Computed values

Task: estimate the PET-MAD-S 1.6 (machine-learned potential) result for LaRuSi$_{3}$ (space group I4mm) (remark: without LO-TO splitting).
Answer: highest zone-center phonon frequency 354 cm⁻¹

Task: estimate the r²SCAN result for Be$_{2}$MgHgSe$_{4}$ (space group I$\bar{4}$).
Answer: formation energy -0.87 eV per atom